wurtzite AlN with In on 8.33% of the cation sites and Lu on 8.33% of the cation sites (stress-free, one quasi-random Al40In4Lu4N48 cell) was studied in LDA (remark: the same calculation in HSE06 missed its lab check), where its theoretical VBM–CBM gap (counting any defect levels) equals 3.32 eV.
Within rev-vdW-DF2, the reaction HCOO* → CO2* + H* on Ru(10-15) is found to have a TS C···H distance (bond cleavage) of 1.54 Å, a magnitude of the imaginary vibrational wavenumber at the saddle point, slab kept rigid of 673 cm^-1, a net Bader charge of the adsorbate at the transition state of -0.86 e and a zero-point energy correction to the forward activation energy of -0.18 eV.
A Ga atom (neighbours O at 1.87, 1.87, 1.88 and 1.93 Å; nearest metal Ga at 3.05 Å; 4.06 Å from the defect) at an O vacancy (charge +1; the missing O was bonded to 1 In and 2 Ga; nearest metals Ga at 1.7 Å, In at 2.0 Å, Ga at 2.4 Å, Zn at 2.7 Å and Ga at 3.6 Å) in amorphous multicomponent oxide with In, Ga and Zn cations in a mole ratio of 1:2:1 was studied in HSE06 on r2SCAN geometries (remark: a learned potential made the glass; this form is never the stable one in HSE06), where its spin-up minus spin-down s-electron count in the atomic PAW sphere equals 0.003 electrons, its p-orbital spin population in the atom's PAW sphere equals 0.003 electrons and its spin-up minus spin-down d occupation in the atom's PAW sphere equals 0.001 electrons.
Within RPBE on rescaled r2SCAN geometries, an unsupported 1.21-nm-thick nanosheet with (110) faces, made of NiAl in Pm-3m, #221 (6-atomic-layer slab, ordered N adsorption on the top side at a coverage of 8.6 × 10¹⁴ atoms/cm²) (remark: not checked against measurements) is found to have an energy of adsorption per nitrogen atom from 1/2 N2, negative when bound, neglecting zero-point vibrations of 0.65 eV.
The reaction B-N + HF → B-F + H-N of one molecule with one B-N bond in amorphous SiBCN with 8% H (modelled as Si28B24N54C8H10) (lowest found in a search over such bonds) was studied in rev-vdW-DF2 on r2SCAN+rVV10 geometries (remark: the same calculation in r2SCAN+rVV10 missed its lab check on reaction energies; the glass is a bond-switching model; this glass's gap and easiest reactions may be those of defects; the attacked bond doesn't fully break), where its product-state energy with the free molecule plus empty glass as the zero of energy (negative = more stable) equals -2.54 eV.
A Si atom (in Cl5Si2; bonded to 3 Cl and Si) of reacted Si2Cl6 (split into Cl5Si2 (on Cu) and Cl (on Cu)) on uncovered (111) face of copper (surface coverage 1.14 nm⁻²) was studied in PBEsol ΔSCF on r2SCAN+rVV10 geometries (remark: not checked against measurements; other products may be lower), where its chemical shift of the silicon 2p3/2 binding energy relative to Si with 3 Cl and one Si as neighbours in Si2Cl6 vapour after adding the work function of the surface without adsorbate equals -2.17 eV.
The etch step (*Ge)GeI3 → *GeI + GeI2(g) (GeI2 leaving) on Ge(111):H (1 H per top Ge) (1.25 nm² surface cell) was studied in r2SCAN+rVV10 (remark: this method missed its lab check on desorption), where its reaction energy for infinitely separated products equals 0.96 eV and its desorption energy of the gas-phase product equals 0.62 eV.
Within transition-state theory on optB88-vdW//r2SCAN+rVV10, the reaction [C4H12NSi]* + Mo(cht)(CO)3 → [C4H12NSi]Mo(cht)(CO)2* + CO (Mo(cht)(CO)3 = tricarbonyl(cycloheptatriene)molybdenum) at a full inhibitor layer of bis(dimethylamino)dimethylsilane (bound by SiMe2(NMe2)2 + H* → SiC4H12N* + C2H7N; 2.1 per nm²), less one molecule per cell, on amorphous SiO2 surface bearing 4.1 OH groups per nm² (supercell area 1.45 nm², p_gas = 10 Pa) (remark: not checked against measurements; a lower path may exist; from a constrained structure, not a true saddle; one patch of a glass that a learned potential made; the constraint may raise the top; the reference layer relaxed to a lower form; the slab has a lower form; with estimated vibrations) is found to have a common logarithm of the forward reaction rate coefficient (per second, from the adsorbed state) at 250 °C of -7.0.